Calculated properties

1. the reaction Rh(C2H4)2(acac)* → Rh(C2H4)(acac)* + C2H4* on Rh(111) precovered with 10.2 Si per nm², 1.57 nm² cell, acac: acetylacetonate: optB88-vdW//rev-vdW-DF2 (remark: the same calculation in rev-vdW-DF2 missed its lab check on clean surfaces' barriers; no saddle was found on the path; the clean surface's value is doubtful; further bonds break past the saddle; it binds differently on the clean surface) ΔE_max of the proposed path (covered − clean surface, gas-phase reference) -1.18 eV
2. amorphous Al2O3 with 7.2 F per nm², surface Al atom (bonded to 4 O and F, and to O of the adsorbate; 1.8 Å below the adsorbate-free surface's top heavy atom) beside intact adsorbed H2O2, coverage 0.90 per nm²: r2SCAN ΔSCF on r2SCAN+rVV10 geometries (remark: its lab check passed, but had no case like this; one small patch, and a learned potential made the glass; the surface is metastable, as it has a lower form; a bond of the surface opens) Al 2p3/2 relative binding energy (substrate line set to zero) 0.70 eV, initial-state part of BE(Al 2p3/2) − BE(substrate Al 2p3/2) 0.49 eV, ΔBE_final(Al 2p3/2) vs. substrate peak 0.21 eV
3. Si(111) with a full OH monolayer on the surface Si atoms, after 0.9 nm⁻² of the OH have been replaced by F, reaction OH(surface) + 1/2 F2(g) → F(surface) + 1/2 O2(g) + 1/2 H2(g), surface unit cell of 1.15 nm²: r2SCAN+rVV10 (remark: this method missed its lab check on metals) coverage-averaged reaction energy, 0 → this coverage -0.65 eV
4. free-standing ZrO2 slab (parent phase: polar orthorhombic Pca21, orientation: (001), cation layers: 6), polar axis along c, 1×2 supercell (53 Å²) with 2 OH⁻ adsorbed on the positive surface and 2 H⁺ on the negative surface, 2 Sm substituting for Zr and 1 oxygen vacancy, dopants in the outermost cation layer of the negative polar surface: PBEsol on r2SCAN+rVV10 geometries (remark: not checked against measurements; sensitive to the arrangement of H) doping-induced change in the vacuum level difference (positive polar surface minus negative polar surface) -0.10 eV
5. α-cristobalite SiO2(101) with 4.9 single silanols per nm², band of the symmetric N-C stretch of CH2 bonded to C and N (mixed with the Si-N stretch of N bonded to two C and Si; C-C stretch of CH3 bonded to C; one mode per cell) at the reacting site after the step O-H* + SiMe3(NEt2) → O-SiMe2(NEt2)* + CH4, 1.6 nm² cell: rev-vdW-DF2 (remark: not checked against measurements; the product may have lower forms) IR intensity per cell with the field normal to the surface 0.1 km/mol
6. a Si dangling bond (backed by two Si and one O) with added H near the interface of SiO2 on Si(001) under 1.5% biaxial tension, 0.8 Å into the Si from interface 2: HISS (remark: one site in one model; shallow levels aren't counted; a lower structure may be missing) single stable charge state over the full range of E_F in the Si gap 0.00 e
7. elementary step HCHO* → HCO* + H* over Mo(110) in the presence of 1.7 adsorbed PhEt molecules per nm², 1.75 nm² cell, PhEt: ethylbenzene: harmonic transition-state theory on RPBE//rev-vdW-DF2 (remark: the search may have missed a lower arrangement of the layer) log10 of the forward rate coefficient in s⁻¹ at 200 °C 9.1, log10 of the forward rate coefficient in s⁻¹ at 300 °C 9.9, log10 of the forward rate coefficient in s⁻¹ at 400 °C 10.4, log10 of the backward rate constant in site⁻¹ s⁻¹ at 300 °C and unit coverages 4.8
8. Cl diffusion along the Σ13 (320)[001] symmetric tilt grain boundary in fcc Cu: PBEsol (remark: the same calculation in r2SCAN missed its lab check) Q = E_f + E_m along [001] (E_f = 0 if no defect must form) 1.18 eV, Q = E_f + E_m along [2-30] (E_f = 0 if no defect must form) 1.51 eV